formula & space group & system & theory & remark & computed energy gap [eV] \\
\hline
monoclinic Au5Cu5Sn2 & P2, No. 3 & - & HSEsol & - & 0.00 \\
orthorhombic Pb4SSeTe2 & Imma, No. 74 & +3% shear deformation between [010] and [001] & HSE06 & - & 0.85 \\
tetragonal Cu3TiZr2 & P4/mmm, No. 123 & - & HSEsol & - & 0.00 \\
orthorhombic Al3Co4Ge & Pmmm, No. 47 & under uniaxial strain of -3% in the [001] direction, other dimensions fixed & WC & - & 0.00 \\
trigonal Al6AsNP4 & P3m1, No. 156 & - & M06-SX & - & 1.19 \\
trigonal CdPbTe2 & P3m1, No. 156 & - & HSE06@PBE & - & 1.22 \\
Ba4SbI5 & Immm & - & PBEsol & - & 1.24 \\
tetragonal Fe3RuTa4 & P4/mmm, No. 123 & - & r²SCAN+rVV10 & - & 0.00 \\
orthorhombic Ge4NiTi & F222, No. 22 & - & HSE06 & - & 0.00 \\
CoNiFe6 & Cmmm & +4.5% shear strain between [010] and [100] & r2SCAN & - & 0.00 \\
tetragonal AlMn2 & I4/mmm, No. 139 & (110) in-plane biaxial strain of +1%, no out-of-plane cell relaxation & HSE06 & - & 0.00 \\
monoclinic S4Se2Sn2Zr & Cm, No. 8 & - & HSE06+D3 & - & 1.21 \\
orthorhombic Ge2O8SiSn & Pmmm, No. 47 & under uniaxial strain of +2% in the [001] direction, other dimensions fixed & HSE06 & - & 3.33 \\
orthorhombic BaCuP2Sr & Cmc2_1, No. 36 & - & HSE06 & - & 0.00 \\
tetragonal CoMo2Ni & P4/mmm, No. 123 & - & r²SCAN+rVV10 & doubtful & 0.00 \\
rhombohedral Al5As3NP & R3m, No. 160 & at p = 3 GPa & r2SCAN & - & 0.38 \\